DFT results

Task: estimate the SCAN result for triclinic BiSi15 (P1, no. 1) (pair arrangement: intermediate) (remark: doubtful: it includes the strain energy of another functional's geometry).
Answer: pairwise interaction energy ΔE_int (positive = repulsive) 0.309 eV

Q: What does DFT-r2SCAN give for triclinic Hf3N6OZr4 (P1, no. 1) (long dopant–dopant distance) (remark: doubtful)?
A: The pairwise interaction energy ΔE_int (positive = repulsive) is 0.315 eV.

Task: estimate the r2SCAN+D4 result for In5SiGa2Te2Se6 (Cm) (middle pair) (remark: doubtful: it includes the strain energy of another functional's geometry).
Answer: pairwise interaction energy ΔE_int (positive = repulsive) -0.303 eV

Task: estimate the LAK result for triclinic B2Si13Sn15 (P1, no. 1) (pair arrangement: intermediate) (remark: doubtful: it includes the strain energy of another functional's geometry).
Answer: pairwise interaction energy ΔE_int (positive = repulsive) 0.007 eV

Q: What does rev-vdW-DF2 give for Sn2Re2AsS7 (Cm) (far pair) (remark: doubtful: it includes the strain energy of another functional's geometry)?
A: The pairwise interaction energy ΔE_int (positive = repulsive) is 0.249 eV.

Q: What does vdW-DF-cx give for orthorhombic HfN9Nb8 (Imm2, no. 44) (pair in the close arrangement) (remark: doubtful: it includes the strain energy of another functional's geometry)?
A: The pairwise interaction energy ΔE_int (positive = repulsive) is 0.072 eV.

Task: estimate the DFT-PBEsol result for hexagonal Ag16Cd2Na9 (P-62m, no. 189) (long dopant–dopant distance) (remark: doubtful).
Answer: pairwise interaction energy ΔE_int (positive = repulsive) -0.029 eV

Task: estimate the DFT-PBE result for triclinic N7OSi6 (P1, no. 1) (long dopant–dopant distance).
Answer: pairwise interaction energy ΔE_int (positive = repulsive) -2.019 eV

Q: What does GFN1-xTB (tight binding) give for tetragonal As8Ga7Hg (P-4m2, no. 115) (long dopant–dopant distance)?
A: The pairwise interaction energy ΔE_int (positive = repulsive) is 0.386 eV.

Q: What does DFT-PBEsol give for trigonal InS8Zn7 (P3m1, no. 156) (long dopant–dopant distance) (remark: doubtful)?
A: The pairwise interaction energy ΔE_int (positive = repulsive) is -0.670 eV.

Q: What does DFT-PBE give for Se8Cl (P1) (close pair) (remark: doubtful)?
A: The pairwise interaction energy ΔE_int (positive = repulsive) is -1.883 eV.

Q: What does DFT-r2SCAN give for triclinic As7Ga7InSe (P1, no. 1) (long dopant–dopant distance) (remark: doubtful: it includes the strain energy of another functional's geometry)?
A: The pairwise interaction energy ΔE_int (positive = repulsive) is 0.083 eV.

Task: estimate the GFN1-xTB (tight binding) result for monoclinic GaGe8Sn7 (Cm, no. 8) (pair in the close arrangement).
Answer: pairwise interaction energy ΔE_int (positive = repulsive) 0.340 eV

Q: What does DFT-PBE give for triclinic Al8As2N5P (P1, no. 1) (pair in the close arrangement) (remark: doubtful)?
A: The pairwise interaction energy ΔE_int (positive = repulsive) is 0.008 eV.

Q: What does PET-OMat-S (machine-learned potential) give for orthorhombic NiPt7 (Fmmm, no. 69) (pair in the close arrangement)?
A: The pairwise interaction energy ΔE_int (positive = repulsive) is 0.029 eV.

Q: What does optB88-vdW give for AlGe10Si (P1) (middle pair) (remark: doubtful: it includes the strain energy of another functional's geometry)?
A: The pairwise interaction energy ΔE_int (positive = repulsive) is 0.123 eV.

Task: estimate the SevenNet-l3i5 (machine-learned potential) result for rhombohedral Li7Si4Zn (R3m, no. 160) (pair in the close arrangement).
Answer: pairwise interaction energy ΔE_int (positive = repulsive) 0.066 eV

Q: What does WC give for orthorhombic SbSi7 (Amm2, no. 38) (pair arrangement: intermediate) (remark: doubtful: it includes the strain energy of another functional's geometry)?
A: The pairwise interaction energy ΔE_int (positive = repulsive) is 0.200 eV.

Task: estimate the r2SCAN+D4 result for triclinic Al6CIn3N8 (P1, no. 1) (pair in the close arrangement) (remark: doubtful: it includes the strain energy of another functional's geometry).
Answer: pairwise interaction energy ΔE_int (positive = repulsive) -0.685 eV

Q: What does DFT-PBE give for monoclinic Cl2O16Pb6Ti3Zr3 (Cm, no. 8) (pair arrangement: intermediate) (remark: doubtful: it includes the strain energy of another functional's geometry)?
A: The pairwise interaction energy ΔE_int (positive = repulsive) is -0.878 eV.

Task: estimate the DFT-PBEsol result for orthorhombic In2N7SSc2Y4 (Imm2, no. 44) (long dopant–dopant distance) (remark: doubtful).
Answer: pairwise interaction energy ΔE_int (positive = repulsive) 0.166 eV

Task: estimate the DFT-r2SCAN result for Ge2AlSi13 (P1) (far pair).
Answer: pairwise interaction energy ΔE_int (positive = repulsive) 0.014 eV

Q: What does SevenNet-0 (machine-learned potential) give for monoclinic ClP7Th3Y (Cm, no. 8) (long dopant–dopant distance)?
A: The pairwise interaction energy ΔE_int (positive = repulsive) is 0.637 eV.

Q: What does RPBE give for rhombohedral Ge3N7SeSi3 (R3, no. 146) (pair in the close arrangement) (remark: doubtful: it includes the strain energy of another functional's geometry)?
A: The pairwise interaction energy ΔE_int (positive = repulsive) is -2.940 eV.

Task: estimate the DFT-r2SCAN result for triclinic N5Re18Se (P1, no. 1) (pair in the close arrangement) (remark: doubtful: it includes the strain energy of another functional's geometry).
Answer: pairwise interaction energy ΔE_int (positive = repulsive) -0.592 eV

Q: What does PBE+D3 give for monoclinic CN7Si6 (Pm, no. 6) (pair in the close arrangement) (remark: doubtful: it includes the strain energy of another functional's geometry)?
A: The pairwise interaction energy ΔE_int (positive = repulsive) is -0.054 eV.

Task: estimate the DFT-PBE result for monoclinic Al6Ga2N7Si (Pm, no. 6) (long dopant–dopant distance) (remark: doubtful: it includes the strain energy of another functional's geometry).
Answer: pairwise interaction energy ΔE_int (positive = repulsive) -0.973 eV

Task: estimate the DFT (LDA) result for trigonal Al9N16S2Sc9 (P31m, no. 157) (long dopant–dopant distance) (remark: doubtful: it includes the strain energy of another functional's geometry).
Answer: pairwise interaction energy ΔE_int (positive = repulsive) -0.281 eV

Q: What does AM05 give for monoclinic Ag2Cd3Hg10Te15 (C2, no. 5) (pair arrangement: intermediate) (remark: doubtful: it includes the strain energy of another functional's geometry)?
A: The pairwise interaction energy ΔE_int (positive = repulsive) is 0.077 eV.

Task: estimate the PBE+D3(BJ) result for triclinic As2Hf12S19Se3 (P1, no. 1) (pair in the close arrangement).
Answer: pairwise interaction energy ΔE_int (positive = repulsive) -0.952 eV

Task: estimate the DFT-r2SCAN result for monoclinic Ge9P2Si25 (Cm, no. 8) (long dopant–dopant distance).
Answer: pairwise interaction energy ΔE_int (positive = repulsive) -0.052 eV

Task: estimate the DFT (LDA) result for hexagonal As5In6PbSr3 (P-62m, no. 189) (pair arrangement: intermediate) (remark: doubtful: it includes the strain energy of another functional's geometry).
Answer: pairwise interaction energy ΔE_int (positive = repulsive) -0.204 eV